DFT results

According to DFT-PBEsol, V3Cr3Pd2 [R32] has a bulk modulus B of 108 GPa. According to DFT-PBEsol, TiCu2 [P6/mmm] has a bulk modulus B of 154 GPa. At the DFT (r2SCAN) level, Co2PtNi9 [P-3m1] shows a bulk modulus B of 214 GPa. At the SevenNet-l3i5+D3(BJ) (machine-learned potential) level, K3NaNb4O12 [Im-3m] shows a bulk modulus B of 182 GPa. At the PET-MAD-S 1.6 (machine-learned potential) level, Ta4Ru [I4/m] shows a bulk modulus B of 169 GPa. At the MACE-MPA-0 (machine-learned potential) level, SrRuP2O8 [C2/m] shows a bulk modulus B of 66 GPa. At the DFT-PBEsol level, Sc2TiSnN [P4/mmm] shows a bulk modulus B of 130 GPa. According to rVV10, GeSiS3 [P2_1/c] has a bulk modulus B of 24 GPa.